First-principles data

Calculations on monoclinic In3Ga2AlN6 (space group Cm) with PBEsol yield an atomic volume of 13.1 Å³ per atom.
With PBE+D3(BJ), we obtain for a sheet of BiSbSe2Te (space group R3m) (3 layers) (remark: doubtful) a conduction band minimum below the vacuum level of 5.39 eV.
With PBE, we obtain for triclinic MoAl5 (space group P-1) a N(E) within ~0.4 eV of E_F of 0.252 states/eV per atom.
Calculations on orthorhombic CoNiGeSi(010) surface (space group Pmc21) (t_film = 17.3 Å) with PBE (remark: doubtful: it includes the strain energy of another functional's geometry) yield a γ_surf of 2.29 J m-2.
Calculations on monoclinic TaAs2(110) surface (space group C2/m) (t_film = 9.3 Å) with PBEsol yield a work function of 5.08 eV.
With PBE, we obtain for monoclinic Hf2TiSnS8 (space group Pm) (remark: doubtful: it includes the strain energy of another functional's geometry) a heat of formation of -1.20 eV per atom.
Calculations on a neutral Pb vacancy (site 6 of 6) in Pb2SeTe (space group P1) (24-atom cell, from the pure elements) with PBEsol yield an E_form of 2.06 eV.
Calculations on monoclinic Ni3Ru5Ge2Si2 (space group Pm) with PBEsol yield a crystal density of 9.810 g/cm³, an average nearest-neighbor distance ⟨d_NN⟩ of 2.400 Å, a lattice constant a of 5.063 Å, a unit cell dimension b of 4.031 Å, a c-axis lattice parameter of 7.350 Å and a lattice parameter β (conventional cell) of 94.84 deg.
With PET-OMAD-S+D3(BJ) (machine-learned potential), we obtain for cubic Cu4Br3Cl (space group P-43m) a heat of formation of -0.32 eV per atom.
With r2SCAN+rVV10, we obtain for monoclinic In4TeSeS2 (space group Cm) (remark: doubtful: it includes the strain energy of another functional's geometry) a heat of formation of -0.62 eV per atom.
Calculations on orthorhombic HfZrSi2(010) surface (space group Pmc21) (t_film = 10.6 Å) with PBE yield a work function of 3.87 eV.
Calculations on Y2InAlO6 (space group R3) with PBEsol (remark: doubtful) yield a hole effective mass m_h* harmonically averaged over directions of 3.210 m₀.
Calculations on rhombohedral HfNi3(0001) surface (space group R-3m) (t_film = 12.7 Å) with PBEsol yield a N(E) within ~0.2 eV of E_F of 0.380 states/eV per atom.
With PBE, we obtain for zincblende BP(110) surface (space group F-43m) (t_film = 4.8 Å) a γ_surf of 1.98 J m-2.
Calculations on a neutral Cu-on-Al antisite (site 2 of 4) in CuAl7 (space group C2/m) (32-atom cell) with PBEsol yield an average outward displacement of the defect's nearest neighbors of -0.040 Å and a greatest distance moved by any host atom of 0.106 Å.
Calculations on tetragonal TlGaSe2(100) surface (space group I4/mcm) (t_film = 3.9 Å) with LDA yield a γ_surf of 0.33 J m-2.
Calculations on trigonal NiAgCu2(10-10) surface (space group P-3m1) (t_film = 6.9 Å) with LDA yield a work function of 5.08 eV.
Calculations on tetragonal Sc5N4P (space group I4/m) with PBEsol yield a N(E) within ~0.2 eV of E_F of 0.071 states/eV per atom.
With PBEsol, we obtain for WC-type NbN(11-20) surface (t_film = 14.6 Å) a work function of 3.76 eV. Experimentally, NbN (phase not stated) has a work function of 3.92 eV.
With PBE, we obtain for an yttrium-for-strontium substitution in cubic BaSrNb2O6 (space group Fm-3m) (site fraction 1/4) (remark: doubtful) a substitution energy of 1.51 eV.
Calculations on hexagonal MoP with LDA yield a N(E) within ~0.2 eV of E_F of 0.378 states/eV per atom and an average Fermi velocity of 6.409 10⁵ m/s.
With PBE, we obtain for Cd2AsCl (space group P3m1) (remark: doubtful) a polycrystalline shear modulus in the Voigt-Reuss-Hill approximation of 5.03 GPa, a Young's modulus (Voigt–Reuss–Hill average) of 14.14 GPa, an elastic constant C11 of 49.26 GPa, an elastic constant C12 of 43.10 GPa, an elastic constant C13 of 12.23 GPa and an elastic constant C33 of 24.56 GPa.
Calculations on orthorhombic NiCuAl2(100) surface (space group Imm2) (t_film = 8.2 Å) with PET-OMat-S (machine-learned potential) yield a γ_surf of 1.49 J m-2.
Calculations on orthorhombic ZrTiC2(010) surface (space group Pmmn) (t_film = 9.0 Å) with PBEsol yield a work function of 4.19 eV.
Calculations on an arsenic-for-selenium substitution in antifluorite Li2Se (site fraction 1/16) with r2SCAN yield a lattice constant a of 5.993 Å, an average bond length at the dopant site (8 nearest neighbors) of 2.611 Å and a ΔV_atom/V_atom of 0.394 %.
With PET-OMAD-S (machine-learned potential), we obtain for a neutral strontium vacancy (8-fold site) in Ruddlesden–Popper Sr3Ir2O7 (space group Ccce) (48 atoms per supercell, pure elements as reference) an E_form of 5.74 eV.
Calculations on tetragonal Ca2SnPCl3 (space group P4/mmm) with PBEsol yield a N(E) within ~0.4 eV of E_F of 0.116 states/eV per atom.
With PBEsol, we obtain for L12 NbRu3(111) surface (space group Pm-3m) (t_film = 9.0 Å) (remark: doubtful: it includes the strain energy of another functional's geometry) a γ_surf of 2.54 J m-2.
With PBEsol, we obtain for a neutral cadmium vacancy in a sheet of CdBr2 (36 atoms per supercell) a total spin moment m_s of the cell of 2 Bohr magnetons and a maximum site-projected spin moment of 0.233 Bohr magnetons.
With PET-OMat-S (machine-learned potential), we obtain for Mn9Cu3CN2 (space group P-3m1) an atomic volume of 11.2 Å³ per atom.
Calculations on orthorhombic VCr3B3C(010) surface (space group Amm2) (t_film = 5.9 Å) with LDA (remark: doubtful: it includes the strain energy of another functional's geometry) yield a γ_surf of 4.35 J m-2.
Calculations on rhombohedral NaAgClBr (space group R3m) with PBE yield an atomic volume of 24.4 Å³ per atom.